{"formula": "cubic Sc2O3", "sg": "Ia-3", "case": "Cd on Sc's site, on the 8a site with 6 O neighbours at a mean 2.12 Å, with the pure elements as reservoirs", "xc": "r2SCAN with HSE06 band edges", "remark": "a lower state may be missing; not checked against measurements", "E_form (E_F at midgap) [eV]": 6.75, "q minimizing the formation energy E_f(q) at E_F = E_g/2 above the VBM [e]": -1}
{"formula": "Zn7MgSe8", "sg": "F-43m, cubic", "case": "erbium-for-zinc substitution (Er_Zn), ordered alloy, 4-fold Se-coordinated 4b site, mean host bond length 2.47 Å, pure-element chemical potentials", "xc": "r2SCAN with HSE06 band edges", "remark": "the guest's 4f shell is frozen; not checked against measurements", "E_form (E_F at midgap) [eV]": -1.99, "q minimizing the formation energy E_f(q) at E_F = E_g/2 above the VBM [e]": 1}
{"formula": "ZrHfO4", "sg": "P-1, triclinic", "case": "rhodium-for-hafnium substitution (Rh_Hf), ordered structure, atoms exchanged with the bulk elements", "xc": "rev-vdW-DF2 with HSE06 band edges", "remark": "not checked against measurements", "E_form (E_F at midgap) [eV]": 9.26, "q minimizing the formation energy E_f(q) at E_F = E_g/2 above the VBM [e]": -1}
{"formula": "Al3InP4", "sg": "P-43m, cubic", "case": "boron-for-phosphorus substitution (B_P), ordered structure, atoms exchanged with the bulk elements", "xc": "rev-vdW-DF2 with HSE06 band edges", "remark": "not checked against measurements", "E_form (E_F at midgap) [eV]": 3.29, "q minimizing the formation energy E_f(q) at E_F = E_g/2 above the VBM [e]": -2}
{"formula": "GaAlSb2", "sg": "P-4m2", "case": "Ta on Al's site, an ordered alloy, with the pure elements as reservoirs", "xc": "r2SCAN+rVV10 with HSE06 band edges", "remark": "not checked against measurements", "E_form (E_F at midgap) [eV]": 2.86, "q minimizing the formation energy E_f(q) at E_F = E_g/2 above the VBM [e]": 0.00}
{"formula": "ZrPbO3", "sg": "Pbam, orthorhombic", "case": "selenium-for-oxygen substitution (Se_O), 4f site (2-fold coordinated by Zr, mean bond length 2.05 Å), elemental-phase chemical potentials", "xc": "HSE06", "remark": "a lower state may be missing; not checked against measurements", "E_form (E_F at midgap) [eV]": 3.92, "q minimizing the formation energy E_f(q) at E_F = E_g/2 above the VBM [e]": 0.00, "defect formation energy ΔH_D,q (q = 0, E_F = E_V) [eV]": 3.92, "defect formation energy ΔH_D,q (q = -4, E_F = E_V) [eV]": 18.47}
{"formula": "Al3InAs4", "sg": "P-43m, cubic", "case": "scandium-for-indium substitution (Sc_In), ordered structure, atoms exchanged with the bulk elements", "xc": "HSE06", "remark": "a hybrid suits this metal reservoir poorly; not checked against measurements", "E_form (E_F at midgap) [eV]": -1.04, "q minimizing the formation energy E_f(q) at E_F = E_g/2 above the VBM [e]": 0.00, "defect formation energy ΔH_D,q (q = 0, E_F = E_V) [eV]": -1.04}
{"formula": "Al4Sb3As", "sg": "P-43m, cubic", "case": "potassium interstitial (K_i), ordered structure, atoms exchanged with the bulk elements", "xc": "rev-vdW-DF2 with HSE06 band edges", "remark": "a lower state may be missing; not checked against measurements", "E_form (E_F at midgap) [eV]": 1.15, "q minimizing the formation energy E_f(q) at E_F = E_g/2 above the VBM [e]": 1}
{"formula": "wurtzite CdSe", "sg": "P6_3mc, hexagonal", "case": "rhenium-for-cadmium substitution (Re_Cd), each chemical potential set to the energy per atom of the pure element", "xc": "r2SCAN+rVV10 with HSE06 band edges", "remark": "not checked against measurements", "E_form (E_F at midgap) [eV]": 3.98, "q minimizing the formation energy E_f(q) at E_F = E_g/2 above the VBM [e]": 1}
{"formula": "Mg3CdTe4", "sg": "P-43m", "case": "P on Cd's site, an ordered alloy, with the pure elements as reservoirs", "xc": "rev-vdW-DF2 with HSE06 band edges", "remark": "not checked against measurements", "E_form (E_F at midgap) [eV]": 2.62, "q minimizing the formation energy E_f(q) at E_F = E_g/2 above the VBM [e]": 1}
{"formula": "CdTe", "case": "lanthanum-for-cadmium substitution (La_Cd), each chemical potential set to the energy per atom of the pure element", "xc": "r2SCAN+rVV10 with HSE06 band edges", "remark": "not checked against measurements", "E_form (E_F at midgap) [eV]": -1.94, "q minimizing the formation energy E_f(q) at E_F = E_g/2 above the VBM [e]": 1}
{"formula": "ZrSiO4", "sg": "I41/amd", "case": "Ge on Zr's site, with the pure elements as reservoirs", "xc": "rev-vdW-DF2 with HSE06 band edges", "remark": "not checked against measurements", "E_form (E_F at midgap) [eV]": 8.29, "q minimizing the formation energy E_f(q) at E_F = E_g/2 above the VBM [e]": 0.00}
{"formula": "Aurivillius-phase Ta2Bi2SrO9", "sg": "Cmc2_1, orthorhombic", "case": "zinc-for-bismuth substitution (Zn_Bi), each chemical potential set to the energy per atom of the pure element", "xc": "r2SCAN with HSE06 band edges", "remark": "not checked against measurements", "E_form (E_F at midgap) [eV]": 0.97, "q minimizing the formation energy E_f(q) at E_F = E_g/2 above the VBM [e]": -1}
{"formula": "Ge4Se3S", "sg": "P-1, triclinic", "case": "indium-for-germanium substitution (In_Ge), ordered alloy, Wyckoff site 2i with 1 S and 2 Se neighbors at an average distance of 2.53 Å, chemical potentials of the pure elements", "xc": "HSE06", "remark": "not checked against measurements", "E_form (E_F at midgap) [eV]": -0.29, "q minimizing the formation energy E_f(q) at E_F = E_g/2 above the VBM [e]": -1, "defect formation energy ΔH_D,q (q = +1, E_F = E_V) [eV]": -0.41, "defect formation energy ΔH_D,q (q = 0, E_F = E_V) [eV]": -0.07, "defect formation energy ΔH_D,q (q = -1, E_F = E_V) [eV]": 0.44}
{"formula": "MgAl2O4 spinel", "sg": "Fd-3m", "case": "Pd on Mg's site, with the pure elements as reservoirs", "xc": "HSE06", "remark": "a hybrid suits this metal reservoir poorly; not checked against measurements", "E_form (E_F at midgap) [eV]": 7.04, "q minimizing the formation energy E_f(q) at E_F = E_g/2 above the VBM [e]": 0.00, "defect formation energy ΔH_D,q (q = +2, E_F = E_V) [eV]": 4.50, "defect formation energy ΔH_D,q (q = +1, E_F = E_V) [eV]": 4.76, "defect formation energy ΔH_D,q (q = 0, E_F = E_V) [eV]": 7.04, "defect formation energy ΔH_D,q (q = -1, E_F = E_V) [eV]": 11.16}
{"formula": "MgZnSe2", "sg": "P-4m2", "case": "Cu on Zn's site, an ordered alloy, with the pure elements as reservoirs", "xc": "r2SCAN+rVV10 with HSE06 band edges", "remark": "not checked against measurements", "E_form (E_F at midgap) [eV]": 1.74, "q minimizing the formation energy E_f(q) at E_F = E_g/2 above the VBM [e]": -1}
{"formula": "wurtzite BeO", "sg": "P6_3mc, hexagonal", "case": "rhodium-for-beryllium substitution (Rh_Be), each chemical potential set to the energy per atom of the pure element", "xc": "rev-vdW-DF2 with HSE06 band edges", "remark": "not checked against measurements", "E_form (E_F at midgap) [eV]": 9.61, "q minimizing the formation energy E_f(q) at E_F = E_g/2 above the VBM [e]": 0.00}
{"formula": "Al5Y3O12 garnet", "case": "palladium interstitial (Pd_i), each chemical potential set to the energy per atom of the pure element", "xc": "r2SCAN with HSE06 band edges", "remark": "a lower state may be missing; not checked against measurements", "E_form (E_F at midgap) [eV]": 6.05, "q minimizing the formation energy E_f(q) at E_F = E_g/2 above the VBM [e]": 1}
{"formula": "CdI2-type HfS2", "case": "selenium-for-sulfur substitution (Se_S), each chemical potential set to the energy per atom of the pure element", "xc": "HSE06", "remark": "not checked against measurements", "E_form (E_F at midgap) [eV]": 0.39, "q minimizing the formation energy E_f(q) at E_F = E_g/2 above the VBM [e]": 0.00, "defect formation energy ΔH_D,q (q = 0, E_F = E_V) [eV]": 0.39}
{"formula": "cubic SrTiO3", "sg": "Pm-3m", "case": "Re on Sr's site, with the pure elements as reservoirs", "xc": "HSE06", "remark": "a hybrid suits this metal reservoir poorly; not checked against measurements", "E_form (E_F at midgap) [eV]": 3.95, "q minimizing the formation energy E_f(q) at E_F = E_g/2 above the VBM [e]": 4, "defect formation energy ΔH_D,q (q = +4, E_F = E_V) [eV]": -2.71, "defect formation energy ΔH_D,q (q = +2, E_F = E_V) [eV]": 2.11, "defect formation energy ΔH_D,q (q = +1, E_F = E_V) [eV]": 5.18}
{"formula": "cristobalite-like GeSe2", "sg": "I-42d, tetragonal", "case": "niobium-for-germanium substitution (Nb_Ge), each chemical potential set to the energy per atom of the pure element", "xc": "rev-vdW-DF2 with HSE06 band edges", "remark": "not checked against measurements", "E_form (E_F at midgap) [eV]": -0.34, "q minimizing the formation energy E_f(q) at E_F = E_g/2 above the VBM [e]": 0.00}
{"formula": "ferroelectric TaLiO3", "sg": "R3c, rhombohedral", "case": "cobalt interstitial (Co_i), each chemical potential set to the energy per atom of the pure element", "xc": "rev-vdW-DF2 with HSE06 band edges", "remark": "a lower state may be missing; not checked against measurements", "E_form (E_F at midgap) [eV]": 0.60, "q minimizing the formation energy E_f(q) at E_F = E_g/2 above the VBM [e]": 3}
{"formula": "antimonselite (Sb2Se3)", "case": "chlorine-for-selenium substitution (Cl_Se), 4c Wyckoff site, 3 Sb neighbors at an average of 2.76 Å, chemical potentials referenced to the elemental phases (Δμ_i = 0)", "xc": "r2SCAN+rVV10 with HSE06 band edges", "remark": "a lower state may be missing; not checked against measurements", "E_form (E_F at midgap) [eV]": -0.89, "q minimizing the formation energy E_f(q) at E_F = E_g/2 above the VBM [e]": 1}
{"formula": "HfO2", "sg": "Pca2_1, orthorhombic", "case": "cobalt-for-hafnium substitution (Co_Hf), each chemical potential set to the energy per atom of the pure element", "xc": "r2SCAN with HSE06 band edges", "remark": "not checked against measurements", "E_form (E_F at midgap) [eV]": 7.71, "q minimizing the formation energy E_f(q) at E_F = E_g/2 above the VBM [e]": -2}